Calculated properties

| Compound | Case | Theory | Remark | Fermi level position above the Si₀.₇₅Ge₀.₂₅ VBM where the stable charge state changes between +2 and +1 [eV] | Fermi level position above the Si₀.₇₅Ge₀.₂₅ VBM where the stable charge state changes between +2 and 0 [eV] | Fermi level position above the Si₀.₇₅Ge₀.₂₅ VBM where the stable charge state changes between +1 and 0 [eV] |
|---|---|---|---|---|---|---|
| an O vacancy near the interface of nitrided SiO2 on Si0.75Ge0.25(110) strained to Si | 3.4 Å into the amorphous SiO2 from interface 1, at a site bonded to 2 Si | TASK | one site in one model; one charge is only metastable; the same calculation in HSE06 missed its lab check | -0.40 | -1.23 | -2.05 |